Simulation summary

| Compound | Symmetry | System | Functional | Remark | Result |
|---|---|---|---|---|---|
| Cs2Hg2UBr6 | C2/m | - | r²SCAN+rVV10 | - | magnitude of e²qQ/h at the Hg site 75.8 MHz; highest pure quadrupole resonance frequency of mercury 37.9 MHz |
| hexagonal Sr3(BO3)P | P63/mmc | negative charge carriers (e⁻) | HSE06 with spin–orbit coupling | - | maximum PF/τ at room temperature 9.6 ×10¹⁰ W/(m K² s); maximum PF/τ at 600 K 28 ×10¹⁰ W/(m K² s) |
| amorphous Al0.9Sr0.1O1.45 on 4H-SiC | - | - | r²SCAN | a learned potential made the glass | insulator mass density ρ 3.064 g/cm3; relative permittivity of the insulating film at optical frequencies 2.660 |
| trigonal FeOs2O8 | P-3 | - | r²SCAN | - | spin wave stiffness D 795 meV Å²; exchange stiffness 4.0 pJ/m |
| monoclinic C2H3K2O5P | P21/c | at T = 300 K | r²SCAN+rVV10 | - | intragrain lattice thermal conductivity along b for a grain size of 100 nm 0.76 W/m·K; lattice contribution to the thermal conductivity along c within one grain of size 100 nm 0.81 W/m·K |
| CuInO(PO4) | Pnma | at 600 K | r²SCAN | - | lattice thermal conductivity along the a axis 1.9 W/m·K; lattice thermal conductivity along the b axis 3.0 W/m·K; lattice thermal conductivity κ_l in the c direction 2.2 W/m·K |
| Ba2CaPd3O6 | Fmmm | at 300 K | r²SCAN | - | intragranular κ_lat along the a axis (grain size 100 nm) 2.1 W/m·K; intragrain lattice thermal conductivity along b for a grain size of 100 nm 0.68 W/m·K; lattice contribution to the thermal conductivity along c within one grain of size 100 nm 1.4 W/m·K |
| YPS4 | I41/acd | - | r²SCAN | - | polaron mass for electrons 3.2 m_0 |